{"compound": "ordered Sn₀.₅Ge₀.₅", "space_group": "No. 164", "method": "r2SCAN", "a-axis lattice constant [angstrom]": 4.325, "cell parameter along the c axis [angstrom]": 14.20, "calculated density [g/cm^3]": 5.525, "average nearest-neighbor distance ⟨d_NN⟩ [angstrom]": 2.603}
{"compound": "Mg3ZnO4", "space_group": "C2/m", "system": "+1.5% biaxial strain in the (001) plane", "method": "PBE", "frequency of the lowest Γ-point optical mode (negative values denote imaginary frequencies) [cm-1]": 127.6}
{"compound": "RhPtPb4", "space_group": "Cmme", "system": "+2% uniaxial strain along [100], other dimensions held", "method": "MACE-MPA-0 (machine-learned potential)", "strain-induced change in total energy [meV per atom]": 3.203, "uniaxial stress σ (positive in tension) [GPa]": 2.105}
{"compound": "tungsten hafnium sulfide WHfS₄", "space_group": "No. 187", "method": "MACE-MPA-0 (machine-learned potential)", "remark": "doubtful: it includes the strain energy of another functional's geometry", "formation energy [eV per atom]": -0.99}